Calculated properties

| compound | space group | theory | L* (CIELAB colour) | CIELAB red-green coordinate a* | b* coordinate in CIELAB colour space | CIELAB chroma C* |
|---|---|---|---|---|---|---|
| Ca4Ag3Al intermetallic | Pmm2, No. 25 | r2SCAN | 86 | -2 | 4 | 5 |
| Na2CaZnBi2 intermetallic | Pmc2_1, No. 26 | r2SCAN+rVV10 | 73 | 0.00 | -2 | 3 |
| AlIrO4 (aluminum iridium oxide) | Cmmm, No. 65 | r2SCAN | 57 | -5 | -5 | 7 |
| Ga7Sn6 intermetallic | R-3m, No. 166 | r2SCAN | 95 | 0.00 | -1 | 1 |
| BaAuZn2 intermetallic | R3m, No. 160 | r2SCAN | 83 | -6 | 23 | 24 |
| TiNbMnRh intermetallic | P4mm, No. 99 | r2SCAN | 81 | 2 | 4 | 4 |
| TiTaW4 | Cmmm | r2SCAN | 79 | 1 | 2 | 2 |
| LaIrIn2Te (lanthanum iridium indium telluride) | P4/mmm, No. 123 | r2SCAN+rVV10 | 70 | -1 | -2 | 2 |
| Fe4Au | I4/m | r2SCAN | 79 | 3 | 3 | 4 |
| Pd6Cu5Al intermetallic | Cmmm, No. 65 | r2SCAN | 83 | 1 | 6 | 6 |
| Ru4Al3B2 (ruthenium aluminum boride) | P4/mmm, No. 123 | r2SCAN | 71 | 1 | 1 | 2 |
| Pd7SnBi2P2 (palladium tin bismuth phosphide) | I4/mmm, No. 139 | r2SCAN | 86 | 0.00 | 4 | 4 |
| La3Tl2Sn5 intermetallic | Cmmm, No. 65 | r2SCAN | 82 | 1 | 3 | 4 |
| YAuZn3 | Cmcm | r2SCAN | 83 | 6 | 13 | 14 |
| CaYGa3 | Cmcm | r2SCAN | 75 | -6 | 6 | 9 |
| CaRh2Ga5 | Immm | r2SCAN | 82 | -2 | 3 | 4 |
| La2MgSn9 | P4/mmm | r2SCAN | 90 | 0.00 | 4 | 4 |
| La2Pd3Si (lanthanum palladium silicide) | Pmm2, No. 25 | r2SCAN | 76 | 5 | 3 | 6 |
| LaTiB4 (lanthanum titanium boride) | P6/mmm, No. 191 | r2SCAN | 78 | -3 | 1 | 3 |
| V6CrNi intermetallic | Cmmm, No. 65 | r2SCAN | 82 | 1 | 5 | 5 |
| IrAgZn2 intermetallic | Fm-3m, No. 225 | r2SCAN | 83 | -1 | 9 | 9 |
| La8Rh3IrAu4 intermetallic | R-3m, No. 166 | r2SCAN | 78 | 7 | 9 | 12 |
| Ra2BiIrO6 | Fm-3m | r2SCAN | 59 | -1 | -7 | 7 |
| Mo2S3 (molybdenum sesquisulfide) | P2_1/m, No. 11 | r2SCAN | 70 | 0.00 | -2 | 2 |